Task: estimate the HSE result for Ni₉Si₂Sb (space group P4/mmm).
Answer: heat of formation -0.3 eV per atom

Task: estimate the SevenNet-l3i5 (machine-learned potential) result for Mg3Zn5O8 (space group Pm).
Answer: average volume per atom 12 Å3/atom

Q: What does DFT-LDA give for a (101) slab of ScY₃Mg₂ (space group P4/mmm) (13.9 Å film)?
A: The density of states within about 0.2 eV of the Fermi energy is 1.607 states/eV per atom.

Q: What does HSE12 give for ZnPt₂CaSi (space group P4/nmm)?
A: The density of states within about 0.4 eV of the Fermi energy is 0.356 states/eV per atom.